Simulation summary

L12 Pd3Sn in Pm-3m, Au substituting for Pd, 1 in 24 by LDA => computed gap between the highest occupied and lowest unoccupied levels 0.000 eV
LaAsS in Pnma, No. 62, neutral lanthanum vacancy, 48 atoms/cell by PBEsol => computed gap between the highest occupied and lowest unoccupied levels 0.000 eV
In$_{3}$SbTe$_{6}$ in P2$_{1}$/m, No. 11 by LDA => computed gap between the highest occupied and lowest unoccupied levels 0.000 eV
Cs3As in P63cm, Sn substituting for As, 1 in 6 by SG4 => computed gap between the highest occupied and lowest unoccupied levels 0.000 eV
Ga$_{5}$AlAs$_{2}$Sb$_{4}$ in Pm, No. 6, neutral antimony self-interstitial, 24 atoms/cell by PBEsol => computed gap between the highest occupied and lowest unoccupied levels 0.000 eV
SrV$_{3}$O$_{7}$ in Pmmn, No. 59 by HSE06 => computed gap between the highest occupied and lowest unoccupied levels 3.643 eV, largest single-site spin moment (m$_{max}$) 0.773 μ_B
Sb$_{4}$Te$_{2}$Se in C2/m, No. 12, neutral antimony vacancy (site 4 of 4), 42 atoms/cell by HSE06+D3(BJ) => computed gap between the highest occupied and lowest unoccupied levels 0.000 eV
Sr$_{4}$FeSbO$_{8}$ in Cmmm, No. 65, neutral oxygen vacancy (next to 1 Fe), 28 atoms/cell by HSE12 (remark: not the ground state) => computed gap between the highest occupied and lowest unoccupied levels 1.388 eV, net μ$_{spin}$ per cell 8 μ_B, largest single-site spin moment (m$_{max}$) 3.948 μ_B
Ca$_{3}$MnN$_{3}$ in Cmcm, No. 63, neutral nitrogen vacancy (6-fold site), 56 atoms/cell by r2SCAN+rVV10 => computed gap between the highest occupied and lowest unoccupied levels 0.066 eV
stannite Cu$_{2}$ZnSnSe$_{4}$, gallium substituting for copper, sublattice concentration 1/10 by HSE06 => computed gap between the highest occupied and lowest unoccupied levels 0.000 eV
SnGe$_{6}$ in P$\bar{1}$, No. 2, neutral germanium vacancy (site 4 of 6), 28 atoms/cell by r2SCAN => computed gap between the highest occupied and lowest unoccupied levels 0.000 eV
HgZn$_{2}$Se$_{2}$Te in P3m1, No. 156, neutral zinc vacancy (next to 1 Se and 3 Te), 24 atoms/cell by N12 => computed gap between the highest occupied and lowest unoccupied levels 0.000 eV
Ba$_{3}$HfFe$_{2}$O$_{9}$ in P$\bar{3}$m1, No. 164 by PBEsol (remark: doubtful: the moment doesn't fit the electron count, so bands are partly filled on this k-mesh) => computed gap between the highest occupied and lowest unoccupied levels 0.000 eV
InGa6As6Sb in Cm, neutral As-on-Ga antisite (site 6 of 6), 42-atom cell by PBEsol => computed gap between the highest occupied and lowest unoccupied levels 0.000 eV
InGaAs2 in Pmm2, neutral As-on-Ga antisite (site 1 of 2), 24-atom cell by BEEF-vdW => computed gap between the highest occupied and lowest unoccupied levels 0.000 eV
Hg4SSe2Te in Pmm2, Al substituting for Hg (next to 2 Se and 2 Te), 1 in 16 by HSE06 => computed gap between the highest occupied and lowest unoccupied levels 0.000 eV